First-principles data

Sr$_{4}$SnTe$_{5}$ (I4/mmm, #139), +1.5% strain along [001], no Poisson relaxation | MACE-MPA-0 (machine-learned potential) | strain-induced change in total energy: 2.110 meV atom⁻¹ | σ (uniaxial, tension positive): 1.183 GPa
ZnAl2Se4 (P-42m), -0.75% uniaxial strain along [110] | SevenNet-l3i5 (machine-learned potential) | strain-induced change in total energy: 0.310 meV atom⁻¹ | σ (uniaxial, tension positive): -0.537 GPa
Ga$_{8}$TeSe$_{7}$ (P3m1, #156), +1.5% strain along [11-20], no Poisson relaxation | PET-MAD-S 1.6+D3(BJ) (machine-learned potential) | strain-induced change in total energy: 1.618 meV atom⁻¹ | σ (uniaxial, tension positive): 1.349 GPa
GaNbO$_{4}$ (F-43m, #216), uniaxial [110] strain of -0.75% | N12 | strain-induced change in total energy: 0.254 meV atom⁻¹ | σ (uniaxial, tension positive): -0.377 GPa
Si$_{2}$S$_{3}$O (C2, #5), (010) biaxial strain, ε = +3% | PET-OMAD-S (machine-learned potential) | strain-induced change in total energy: 8.779 meV atom⁻¹ | half-trace of the in-plane stress tensor (compression negative): 2.214 GPa
LaCuS2 (P3m1), +2.25% shear strain between [0001] and [1-100] | BEEF-vdW | strain-induced change in total energy: 0.563 meV atom⁻¹ | stress in shear: 0.390 GPa
NiAs-type MgTe (P63/mmc), +0.5% biaxial strain in the (0001) plane | AM05 | strain-induced change in total energy: 0.389 meV atom⁻¹ | half-trace of the in-plane stress tensor (compression negative): 0.493 GPa
MgGeO3 (P21/m), +3.6% biaxial strain in the (001) plane, other dimensions held | SevenNet-0+D3(BJ) (machine-learned potential) | strain-induced change in total energy: 24.19 meV atom⁻¹ | half-trace of the in-plane stress tensor (compression negative): 8.325 GPa